Fe₄P₆ON₁₂ (#217); DFT-r2SCAN; Fe 3d orbital occupancy per atom 6.3; mean energy of the filled iron 3d states measured from the valence band edge -3.13 eV; P 3p orbital occupancy per atom 1.3; mean energy of the filled phosphorus 3p states measured from the valence band edge -8.35 eV; O 2p orbital occupancy per atom 5.2; mean energy of the filled oxygen 2p states measured from the valence band edge -5.95 eV